Computed values

crystal  symmetry  functional  electron effective mass for density of states calculations [m0]  300 K effective density of conduction-band states NC [cm^-3]  energy separation to the next conduction band of the same spin [eV]  hole effective mass mh* [m0]  density of states effective mass of holes [m0]  effective valence band density of states (300 K) [cm^-3]
VSc₂MnO₆  P1, #1  r2SCAN+U  14  1.3e+21  0.06  6.1  11  9.5e+20